Computed values

* MgCu2SiS3Se [Cm]: DFT (LDA) mean electron mass 0.19 m_e
* La2SSe2 [No. 71]: DFT (PBEsol) calculated band gap 1.5 eV
* BaCu2P4 [Fddd], on the lattice of BaAu2P4: hybrid DFT (HSE06) calculated band gap 0.7 eV
* ScGaN2 [Pmm2], on the lattice of ScInN2: DFT (PBEsol) mean distance to the nearest neighbour 2.197 Å, mean distance from the Ga site to its 6 nearest neighbours 2.269 Å
* SrCuRuGe2 [No. 119]: MACE-MPA-0 (machine-learned potential) elastic constant C44 44.80 GPa, Poisson's ratio (Hill average) 0.273, longitudinal speed of sound in a polycrystal 4.035 km/s, transverse speed of sound in a polycrystal 2.256 km/s, elastic Debye temperature 278.7 K
* TiVAl6 [No. 123]: r²SCAN+SOC energy of formation -0.4 eV/atom
* SnNbAsO6 [No. 149]: DFT (PBEsol) energy of formation -1.8 eV/atom
* MnPd2Pt [No. 123]: hybrid DFT (HSE06) energy of formation -0.5 eV/atom
* MgZnSe2 [I-42d]: DFT (PBEsol) mean electron mass 0.14 m_e
* InAl2N3 [No. 156], under uniaxial strain of +1.5% in the [0001] direction: PBEsol+D3(BJ) volume 12 Å³/atom
* L12 CrPt3 [Pm-3m], -0.75% biaxial strain in the (001) plane: PET-OMat-S (machine-learned potential) (remark: without LO-TO splitting) top optical phonon 201 cm-1
* Mg2HgZn2S5 [R3m]: hybrid DFT (HSE06) calculated smallest direct gap 2.208 eV